GGA-PBEsol run on In3AlP2As2 (space group Amm2), Sn substituting for In (site 2 of 2), 1 in 12 (remark: doubtful) finished: substitution energy = 0.88 eV
GGA-PBEsol run on InBiS2 (space group C2/m), (010) surface, 9.3 Å film finished: surface energy per unit area = 0.43 J/m2
AM05 run on BaCoSi2, slab model of the (100) surface, ~10 Å thick, indexed on the ordered crystal's axes, outermost Ba replaced by Ca finished: workfunction = 3.42 eV
HISS run on TaFe (space group Pm-3m), (110) surface, 4.3 Å film finished: density of states within about 0.2 eV of the Fermi energy = 0.378 states/eV per atom, spin polarization near the Fermi level = -37.22 %, maximum site-projected spin moment = 2.433 μ_B
r²SCAN run on Ba3Sr (space group C2/m), (100) surface, 6.1 Å film finished: calculated bandgap energy = 0.00 eV
HSE run on IrNi4, slab model of the (100) surface, t_film ≈ 8 Å, surface ∥ parent {310}_cubic, outermost Ni → Pt finished: net spin moment = 0.90 μ_B/atom
DFT-LDA run on corundum-type Ti2O3, Sb_{Ti} defect, 1 of 16 replaced finished: density of states within about 0.4 eV of the Fermi energy = 0.542 states/eV per atom
r²SCAN+D3(BJ) run on ScTeI (space group P3m1), ultrathin sheet, 4 monolayers finished: mean distance to the closest neighbouring atom = 2.896 Å, thickness between the outermost atoms = 23.99 Å, mean interlayer d-spacing = 6.854 Å
HSE run on CaLa2Si2 (space group P4/mbm), Zn_{Si} defect, 1 of 12 replaced finished: substitution energy = 1.49 eV
r²SCAN run on ScHfBi (space group P4/nmm) finished: density of states within about 0.4 eV of the Fermi energy = 0.756 states/eV per atom
r²SCAN run on CsNa2As (space group Pmmn), Li_{Na} defect, 1 of 16 replaced finished: cell length a = 5.061 Å, lattice parameter b = 7.145 Å, c lattice constant = 7.418 Å, average nearest-neighbor distance at the 6-coordinate dopant site = 2.892 Å, lattice volume change on a per-atom basis = -1.313 %
GAM run on Rb2P2MnS6 (space group P21/c), (010) surface, 12.2 Å film finished: conduction band minimum below the vacuum level = 2.45 eV
GGA-PBEsol run on AgAuS2 (space group P-1), Cu_{Ag} defect, 1 of 9 replaced finished: density of states within about 0.4 eV of the Fermi energy = 0.178 states/eV per atom
r²SCAN run on BaMg2AgGa (space group I4mm), Sr_{Ba} defect, 1 of 5 replaced finished: cell length a = 4.734 Å, c lattice constant = 11.57 Å, average nearest-neighbor distance at the 16-coordinate dopant site = 3.654 Å, lattice volume change on a per-atom basis = -1.225 %
rev-vdW-DF2 run on GaAl3Sb4 (space group Pmm2) finished: calculated largest Eg near the Fermi energy = 0.714 eV, calculated HOMO-LUMO gap = 0.714 eV
GGA-PBEsol run on IrPt5Pd4Si5 (space group C2), far configuration (remark: doubtful: the cells may differ in a second way, such as a distortion that only some of them made, so their differences needn't come from the stated change) finished: defect pairing energy (negative when pairing is favourable) = -0.144 eV
DFT-LDA run on MgV4GaC2 (space group P-6m2), neutral Ga_{Mg} defect, 32-atom simulation cell finished: density of states within about 0.4 eV of the Fermi energy = 0.592 states/eV per atom
GGA-PBEsol run on AgBiSF2 (space group Cmcm) finished: electron effective mass = 0.48 m₀
SCAN run on HfTiSe4, sheet finished: conduction band minimum below the vacuum level = 5.38 eV
HISS+SOC run on Sc4C2SSe (11-20) (space group P-6m2), 5.2 Å slab finished: calculated bandgap energy = 1.42 eV
WC run on Ta2MoN3 (space group Pmc21), (010) surface, 8.9 Å film finished: density of states within about 0.2 eV of the Fermi energy = 0.560 states/eV per atom
vdW-DF3-opt1 run on TiTaC (space group R3m) finished: density of states within about 0.4 eV of the Fermi energy = 0.675 states/eV per atom
HSE run on InAlCl6, ultrathin sheet finished: ionization potential = 8.95 eV
r²SCAN+rVV10 run on RuPdZnGa (110) (space group F-43m), 4.2 Å slab finished: surface energy per unit area = 1.97 J/m2
GGA-PBEsol run on Ta8Nb2C5 (space group P-1), neutral v_{Ta} defect (site 2 of 4), relative to the pure elements, supercell of 30 atoms finished: E_f = 5.53 eV
HSE06+D3(BJ) run on PbMn2Br6 (space group C2/m), ultrathin sheet, 1 layer thick finished: maximum site-projected spin moment = 4.664 μ_B
rSCAN run on MgSbSe2I (space group C2/m) finished: calculated direct band gap = 1.538 eV
PET-OMAD-S (machine-learned potential) run on Lu3Te2SeH3 (space group R32) finished: bulk modulus B = 65 GPa
rSCAN run on Mg4Hf3ZrRh4Ga4 (space group P-43m) finished: n(193 nm) = 1.303, k at 193 nm = 2.276
GGA-PBEsol run on Sc2Cr2CSi2 (100) (space group C2/m), 8.5 Å slab finished: surface energy per unit area = 2.81 J/m2
SOGGA run on Li2ZnSiS2Te2 (space group C2) finished: calculated bandgap energy = 1.76 eV
r²SCAN run on Pd5Ag2 (001) (space group C2/c), 10.7 Å slab finished: workfunction = 4.69 eV